r²SCAN (VASP) predicts that O substituting for Si at an intrinsic stacking fault (ISF) on (111) in silicon carbide (F4̄3m, no. 216) (in the q = 0 charge state) has a Bader charge of O (on the site nearest the fault plane) of -0.7 e, a shortest O-C distance (on the site nearest the fault plane) of 1.586 Å, a displacement of O off its site (on the site nearest the fault plane) of 0.37 Å, a Bader charge of O (far from the fault) of -0.7 e, a shortest O-C distance (far from the fault) of 1.600 Å and a displacement of O off its site (far from the fault) of 0.40 Å. r²SCAN molecular dynamics predicts that a recoiling N atom in Si2N2O (sinoite structure, axes c < b < a, bonded to 3 Si, 200-atom cell at 0 K, kicked about 3° off [010], 26° from pointing at a bonded neighbour, on a line that passes 0.6 Å from the N atom 2.8 Å ahead, one trajectory after a recoil of 27.1 eV) has a potential energy over the perfect crystal's (at 2.33 fs) of 4.78 eV, a potential energy over the perfect crystal's (at 3.51 fs) of 10.72 eV, a potential energy over the perfect crystal's (at 5.45 fs) of 13.61 eV, a potential energy over the perfect crystal's (at 8.03 fs) of 8.26 eV, a potential energy over the perfect crystal's (at 11.82 fs) of 11.61 eV and a potential energy over the perfect crystal's (at 17.12 fs) of 14.56 eV. r²SCAN+rVV10 predicts that initially bare tetragonal SrTiO3(001), SrO-ended, after adsorbing 9.9 HBr per nm² (1.21 nm² cell) (remark: a lower structure may exist; a rebuilt layer, which a real surface needn't reach) has a mean Bader charge before the modification (surface Sr bonded to 3 Br of the added atoms) of 1.61 e, a mean Bader charge after the modification (surface Sr bonded to 3 Br of the added atoms) of 1.66 e, a mean length of the intact back bonds to O before the modification (surface Sr bonded to 3 Br of the added atoms) of 2.699 Å and a mean length of the intact back bonds to O after the modification (surface Sr bonded to 3 Br of the added atoms) of 2.704 Å. r²SCAN+rVV10 gives an MFM capacitor at V = 0 (film: Pca21 ZrO₂ (001), both electrodes: TiN (111) with Ti termination) (8 cation planes thick, rock-salt TiN strained to fit the film, abrupt single-domain model, polarization counted from cubic fluorite, with 1/2 H added for each outermost cation at its top interface, polarized toward the top interface) (remark: not checked against measurements) an out-of-plane electric field in the film (negative if it opposes the polarization) of -1.5 MV/cm. r2SCAN gives an O atom (bonded to 2 Ga and 1 Zn; to 2 Ga and 2 Zn without the defect; 2.93 Å from the defect) at interstitial H (charge -1; as H on metal; nearest metals Zn at 1.6 Å, Zn at 1.7 Å, Ga at 2.7 Å, Zn at 3.0 Å and Ga at 3.5 Å) in a-Ga-Zn-O (cation ratio Ga:Zn = 1:2) (remark: not checked against measurements; a learned potential made the glass; usually not the lowest form at this charge; includes a lasting rearrangement of the glass; without the cell's charged background, about 0.2 eV higher per unit of positive charge; with the core hole its sign may differ) an initial-state O 1s binding-energy shift (relative to its element's mean in the defect-free film) of -0.09 eV and an initial-state O 1s binding-energy shift (relative to the same atom without the defect) of 0.02 eV. r2SCAN predicts that Tc on In's site in bixbyite In2O3 (Ia-3) (on the In site with 6 O neighbours at a mean 2.18 Å, net spin 2 μB at charge +2 and 3 μB at charge +1, in a metastable form at charge +2) (remark: the host also self-traps holes; such barriers missed their lab check, and real ones can be far lower) has a classical capture barrier from the configuration-coordinate curves (hole capture at charge +1) of 0.03 eV and a Marcus capture barrier (hole capture at charge +1) of 0.03 eV. a collision-limit estimate on ωB97M(2)//PBE0-D3(BJ) gives the gas-phase reaction Nb(SiH3)Cl4 → NbCl4 + SiH3 (remark: not checked against measurements) a log10 of an upper bound on the high-pressure rate constant in s⁻¹ (200 °C) of 2.5. DLPNO-CCSD(T)/CBS//B3LYP-D4 plus ωB97M-V/SMD solvation gives the aqueous cleavage of the Si-C bond of SiF3-C≡CH (a cluster model of a low-k film, as made or after a plasma) by acid hydrolysis with H3O⁺ (with 3 extra explicit water molecules and 1 M etchant, via an associative route) (remark: this method missed its lab check; probably too high, as the hydronium must stay beside the bond) a Gibbs energy barrier at 25 °C (largest rise from the reactants or any minimum reached first) of 143.5 kJ/mol and a log10 of the Eyring rate per bond in s⁻¹ (25 °C, 1 mol/L of etchant) of -12.4. r2SCAN gives an O atom (bonded to 1 In and 3 Zn; 2.97 Å from the defect) at an O vacancy (charge +2; the missing O was bonded to 2 In and 2 Zn; nearest metals Zn at 2.1 Å, Zn at 2.5 Å, In at 2.5 Å, Zn at 2.9 Å and In at 2.9 Å) in a-In-Zn-O (cation ratio In:Zn = 1:3) (remark: such values missed their lab check; a learned potential made the glass; includes a lasting rearrangement of the glass) a quadrupole coupling C_Q of ¹⁷O of -1.89 MHz and a field-gradient asymmetry η of 0.57. r²SCAN on HSE06 geometries gives a nearest-neighbor Va(O)–Hᵢ pair in A-type lanthana (charge -3, spin 1, on the O site with 4 La at a mean 2.39 Å, about C3v symmetry, nucleus: La with 7 O at 2.34 to 2.76 Å, 4.02 Å from the atom with the most spin, mean of 6 alike) (remark: hardly checked against measurements for such a metal; not fully relaxed; the orbital term is left out, and may be large; the isotropic part lacks core polarization) an isotropic ¹³⁹La hyperfine coupling a of 3.51 MHz and an axial ¹³⁹La hyperfine coupling b (A∥ = a + 2b) of 0.13 MHz. r²SCAN+rVV10//rev-vdW-DF2 gives CH₂C(CH₂)NC on SiCl-precovered (8.6 nm⁻²) Ni-terminated δ-Ni₂Si(100), b<a<c (surface cell area 1.05 nm²) (remark: the same calculation in rev-vdW-DF2 missed its lab check on clean surfaces; the layer has a lower arrangement that the search missed; it binds differently on the clean surface) a change in adsorption energy from the clean surface (positive if weaker) of 3.58 eV. RPBE on r²SCAN geometries gives Be at an W site in a-WSi₂ (site average) (remark: not checked against measurements; a learned potential made the glass; some hops differ from the host atom's; only 2 sites gave a value; sites were chosen for an easy hop of the host's atom) a binding energy to a neighbouring W vacancy (positive if they attract) of 0.00 eV and an activation energy of the vacancy hop relative to W's own (barrier difference less binding) of -1.06 eV.